With r2SCAN+rVV10, we obtain for Ba2CeSnS6 (P2_1/c) an electric field gradient (EFG) V_zz at tin nuclei of 1.20 ×10²¹ V/m² and a Sn quadrupolar asymmetry parameter η_Q of 0.68. Calculations on LaZnGeF (P4/nmm) with r²SCAN yield an electric field gradient (EFG) V_zz at lanthanum nuclei of 5.20 ×10²¹ V/m², a La quadrupolar asymmetry parameter η_Q of 0.00, a magnitude of e²qQ/h at the La site of 25.9 MHz, a frequency of the uppermost La NQR line of 5.55 MHz, an electric field gradient (EFG) V_zz at zinc nuclei of -2.10 ×10²¹ V/m² and a Zn quadrupolar asymmetry parameter η_Q of 0.00. With r2SCAN+rVV10, we obtain for Tl2ReI2Cl4 (C2/m) an electric field gradient (EFG) V_zz at thallium nuclei of 6.95 ×10²¹ V/m², a Tl quadrupolar asymmetry parameter η_Q of 0.01, an electric field gradient (EFG) V_zz at rhenium nuclei of 13.2 ×10²¹ V/m², a Re quadrupolar asymmetry parameter η_Q of 0.04, a magnitude of e²qQ/h at the Re site of 620 MHz and a frequency of the uppermost Re NQR line of 186 MHz. With r2SCAN+rVV10, we obtain for NaCdAcBr6 (P-31c) an electric field gradient (EFG) V_zz at sodium nuclei of 0.044 ×10²¹ V/m², a Na quadrupolar asymmetry parameter η_Q of 0.00, a magnitude of e²qQ/h at the Na site of 0.111 MHz, a frequency of the uppermost Na NQR line of 0.055 MHz, an electric field gradient (EFG) V_zz at cadmium nuclei of -0.42 ×10²¹ V/m² and a Cd quadrupolar asymmetry parameter η_Q of 0.00. Calculations on LiPaSn2S5 (Cmc2_1) with r2SCAN+rVV10 yield an electric field gradient (EFG) V_zz at lithium nuclei of -0.125 ×10²¹ V/m², a Li quadrupolar asymmetry parameter η_Q of 0.70, a magnitude of e²qQ/h at the Li site of 0.121 MHz and a frequency of the uppermost Li NQR line of 0.065 MHz. With r²SCAN, we obtain for Ga2AlN3 (Imm2) an electric field gradient (EFG) V_zz at gallium nuclei of -0.35 ×10²¹ V/m², a Ga quadrupolar asymmetry parameter η_Q of 0.63, a magnitude of e²qQ/h at the Ga site of 1.46 MHz, a frequency of the uppermost Ga NQR line of 0.779 MHz, an electric field gradient (EFG) V_zz at aluminum nuclei of 0.26 ×10²¹ V/m² and an Al quadrupolar asymmetry parameter η_Q of 0.06. Calculations on MgCoSi2O6 (Pbca) with r2SCAN+U yield an electric field gradient (EFG) V_zz at magnesium nuclei of -0.54 ×10²¹ V/m², a Mg quadrupolar asymmetry parameter η_Q of 0.88, a magnitude of e²qQ/h at the Mg site of 2.60 MHz, a frequency of the uppermost Mg NQR line of 0.701 MHz, an electric field gradient (EFG) V_zz at cobalt nuclei of 8.96 ×10²¹ V/m² and a Co quadrupolar asymmetry parameter η_Q of 0.23. Calculations on CrPd2Au6 (C2/m) with r²SCAN yield an electric field gradient (EFG) V_zz at chromium nuclei of 0.69 ×10²¹ V/m², a Cr quadrupolar asymmetry parameter η_Q of 0.32, a magnitude of e²qQ/h at the Cr site of 2.51 MHz, a frequency of the uppermost Cr NQR line of 1.28 MHz, an electric field gradient (EFG) V_zz at palladium nuclei of -2.31 ×10²¹ V/m² and a Pd quadrupolar asymmetry parameter η_Q of 0.09. With r2SCAN+rVV10, we obtain for AuGaTe (P21/c) an electric field gradient (EFG) V_zz at gallium nuclei of -10.6 ×10²¹ V/m², a Ga quadrupolar asymmetry parameter η_Q of 0.36, a magnitude of e²qQ/h at the Ga site of 43.8 MHz, a frequency of the uppermost Ga NQR line of 22.4 MHz, an electric field gradient (EFG) V_zz at tellurium nuclei of -12.3 ×10²¹ V/m² and a Te quadrupolar asymmetry parameter η_Q of 0.83. With r²SCAN, we obtain for Mg3ZrIr4 (Im-3m) an electric field gradient (EFG) V_zz at magnesium nuclei of -0.12 ×10²¹ V/m², a Mg quadrupolar asymmetry parameter η_Q of 0.00, a magnitude of e²qQ/h at the Mg site of 0.557 MHz, a frequency of the uppermost Mg NQR line of 0.167 MHz and an electric field gradient (EFG) V_zz at zirconium nuclei of 0.00 ×10²¹ V/m². Calculations on MgTiO3 (P-1) with r²SCAN yield an electric field gradient (EFG) V_zz at magnesium nuclei of -1.15 ×10²¹ V/m², a Mg quadrupolar asymmetry parameter η_Q of 0.88, a magnitude of e²qQ/h at the Mg site of 5.56 MHz, a frequency of the uppermost Mg NQR line of 1.50 MHz, an electric field gradient (EFG) V_zz at titanium nuclei of 3.30 ×10²¹ V/m² and a Ti quadrupolar asymmetry parameter η_Q of 0.73. Calculations on Pd4AuSe (C2/c) with r²SCAN yield an electric field gradient (EFG) V_zz at selenium nuclei of -3.59 ×10²¹ V/m² and a Se quadrupolar asymmetry parameter η_Q of 0.69. Calculations on Ba8MgIn2 (Immm) with r²SCAN yield an electric field gradient (EFG) V_zz at magnesium nuclei of 0.80 ×10²¹ V/m², a Mg quadrupolar asymmetry parameter η_Q of 0.91, a magnitude of e²qQ/h at the Mg site of 3.83 MHz, a frequency of the uppermost Mg NQR line of 1.03 MHz, an electric field gradient (EFG) V_zz at indium nuclei of -4.56 ×10²¹ V/m² and an In quadrupolar asymmetry parameter η_Q of 0.86. Calculations on Cu2AsSe3 (Fdd2) with r²SCAN yield an electric field gradient (EFG) V_zz at arsenic nuclei of -9.67 ×10²¹ V/m², an As quadrupolar asymmetry parameter η_Q of 0.08, a magnitude of e²qQ/h at the As site of 72.7 MHz and a frequency of the uppermost As NQR line of 36.4 MHz. With r2SCAN+rVV10, we obtain for K2HBr (Pnma) an electric field gradient (EFG) V_zz at hydrogen nuclei of -0.028 ×10²¹ V/m², a H quadrupolar asymmetry parameter η_Q of 0.96, a magnitude of e²qQ/h at the H site of 0.0020 MHz, a frequency of the uppermost H NQR line of 0.0019 MHz, an electric field gradient (EFG) V_zz at bromine nuclei of 0.56 ×10²¹ V/m² and a Br quadrupolar asymmetry parameter η_Q of 0.76. Calculations on Rh2TiSb (I4/mmm) with r²SCAN yield an electric field gradient (EFG) V_zz at antimony nuclei of 11.3 ×10²¹ V/m², a Sb quadrupolar asymmetry parameter η_Q of 0.04, a magnitude of e²qQ/h at the Sb site of 148 MHz and a frequency of the uppermost Sb NQR line of 44.5 MHz.